First-principles data

Cd5Rh2 (space group Pbam), Ar(i)[0] defect, 28-atom cell, Rh-rich growth conditions by vdW-DF3-opt2 (remark: doubtful: it includes the strain energy of another functional's geometry) => E_form 3.86 eV
Al2Cu3Pd4(10-10) surface (space group P-3m1), 10.9 Å slab by DFT (r2SCAN) (remark: doubtful) => average DOS within approximately ±0.2 eV of the Fermi level 0.331 states/eV per atom
Pd2Y3Si3 (space group P21/m), V(Si)[0] defect (4-fold site), 32-atom supercell, elemental reference states by DFT-PBEsol => E_form 2.47 eV
Ca2Ge3O8(110) surface (space group C2/m), 10.3 Å slab by hybrid DFT (HSE06) => electron affinity 2.86 eV